First-principles data

beta-YDS (C2/m) by PBEsol+SOC => computed largest gap near EF 4.775 eV, computed energy gap between occupied and unoccupied states 4.775 eV
ZnAg3Y4 (P4/mmm), (110) slab, 5.0-Å-thick slab by r2SCAN+D3(BJ) (remark: doubtful: it includes the strain energy of another functional's geometry) => specific surface energy 1.30 J m-2
Sn2Ir2Ba (I4/mmm), (101) slab, 12.5-Å-thick slab by DFT (PBEsol) => density of electronic states g(E) within roughly 0.2 eV on either side of the Fermi level 0.537 states/eV per atom
gadolinium pyrosilicate (P21/c), (010) slab, 5.5-Å-thick slab by HISS => net magnetic moment μ 1.27 μB/atom
TaZrHfSi6 (P2), niobium atom occupying a tantalum lattice site (Nb_Ta), 1 in every 4 substituted by r2SCAN+SOC => density of electronic states g(E) within roughly 0.4 eV on either side of the Fermi level 0.264 states/eV per atom
Sn2Al2Ba (P4/nmm), (100) slab, 7.6-Å-thick slab by TASK (remark: doubtful) => density of electronic states g(E) within roughly 0.2 eV on either side of the Fermi level 0.324 states/eV per atom
AlW2 (P-3m1), (11-20) slab, 11.1-Å-thick slab by r2SCAN meta-GGA => vacuum work function 4.88 eV
CrGa2Sb2 (Ibam) by HSE06 hybrid DFT => net magnetic moment μ 0.41 μB/atom
Ruddlesden-Popper Sr3Fe2O6 (I4/mmm), (101) surface, 11.2 Å film by AM05 (remark: not the ground state; doubtful: it includes the strain energy of another functional's geometry) => specific surface energy 0.87 J m-2
NbRh3 (Pm-3m), (311) surface, 7.0 Å film by r2SCAN+rVV10 => density of electronic states g(E) within roughly 0.2 eV on either side of the Fermi level 0.973 states/eV per atom
Cu2RhMg3 (P4/mmm), (110) slab, 4.4-Å-thick slab by HISS (remark: doubtful: it includes the strain energy of another functional's geometry) => specific surface energy 1.25 J m-2
ordered LiBr0.5I0.5 (Cm), (010) slab, 10.8-Å-thick slab by WC => ionisation energy 6.57 eV
Ga2AlInAs3Sb (Cm) by N12 (remark: doubtful: it includes the strain energy of another functional's geometry) => mixing enthalpy with respect to Cmm2 Ga2Al2As3Sb and Cmm2 Ga2In2As3Sb 5.408 meV per atom
indium monoselenide (Pmmn), cadmium atom occupying an indium lattice site (Cd_In) (6-fold site), 1 in every 12 substituted by HSE06 hybrid DFT => density of electronic states g(E) within roughly 0.4 eV on either side of the Fermi level 0.104 states/eV per atom
Ag2Cu3 (P42/m), neutral Ag vacancy, 30-atom cell by r2SCAN+D3(BJ) => density of electronic states g(E) within roughly 0.4 eV on either side of the Fermi level 0.276 states/eV per atom
CuAl4 (R-3m), (10-11) surface, 7.3 Å film by HISS => vacuum work function 4.42 eV
NaBa4B3N6 (Im-3m), P substituting for N, 1 in 12 by DSH => computed largest gap near EF 3.992 eV, computed energy gap between occupied and unoccupied states 3.992 eV
ordered Zr0.75Ti0.25O2 (P-43m), nitrogen atom occupying an oxygen lattice site (N_O) (4-fold site), doped with 12.5% nitrogen by DFT (PBEsol) => computed largest gap near EF 2.705 eV, computed energy gap between occupied and unoccupied states 0.000 eV
ZnCd2Te3 (P1) by r2SCAN meta-GGA => lattice parameter a 4.522 angstrom, unit-cell parameter b 7.871 angstrom, cell parameter along the c axis 11.99 angstrom
InRh2Ba (R-3m) by DFT (PBEsol) => density of electronic states g(E) within roughly 0.2 eV on either side of the Fermi level 0.762 states/eV per atom, average Fermi velocity 3.547 10⁵ m/s
TaNbWSi6 (Fmm2), (100) surface, 4.6 Å film by r2SCAN+D3(BJ)-ATM+SOC => density of electronic states g(E) within roughly 0.2 eV on either side of the Fermi level 0.636 states/eV per atom
GaZn2Hf2 (Cmmm), (110) slab, 8.0-Å-thick slab by r2SCAN+SOC => density of electronic states g(E) within roughly 0.2 eV on either side of the Fermi level 0.798 states/eV per atom
chalcopyrite zinc tin arsenide (I-42d), iron atom occupying a tin lattice site (Fe_Sn), 1 in every 10 substituted by r2SCAN+rVV10 => net spin magnetization integrated over the cell 4 μB, largest local magnetic moment (spin contribution) 3.424 μB
L12 Rh3V, zirconium atom occupying a vanadium lattice site (Zr_V), 1 in every 8 substituted by r2SCAN meta-GGA => ΔE_sub -1.21 eV
InNi2La2 (P4/mbm), (100) slab, 7.5-Å-thick slab by r2SCAN meta-GGA => ⟨dNN⟩ 2.591 angstrom, distance between the top and bottom atomic planes of the slab 6.583 angstrom, minimum interatomic distance 2.443 angstrom
InAuLu (P-62m) by DFT (PBEsol) => density of electronic states g(E) within roughly 0.2 eV on either side of the Fermi level 0.280 states/eV per atom
TiNi2Sn (Fm-3m), (110) surface, 8.5 Å film by r2SCAN+rVV10 (remark: doubtful) => density of electronic states g(E) within roughly 0.2 eV on either side of the Fermi level 0.804 states/eV per atom
Pb2MgSSe2 (P3m1), neutral lead-on-sulfur antisite defect (Pb_S), 24-atom supercell, elemental reference states by PET-OMat-S (machine-learned potential) => E_f 3.28 eV
Ru4Al3B2 (P4/mmm), neutral Al vacancy (next to 8 Ru), 36-atom cell, from the pure elements by r2SCAN meta-GGA (remark: doubtful) => E_f 3.69 eV
Y4SiSe3 (I4/mmm) by r2SCAN+SOC => computed energy gap 0.00 eV
Sb3Te2 (R-3m) by r2SCAN-L => density of electronic states g(E) within roughly 0.4 eV on either side of the Fermi level 0.523 states/eV per atom
Pd2NiSb6 (P-31m), (10-10) surface, 17.2 Å film by r2SCAN meta-GGA => specific surface energy 0.73 J m-2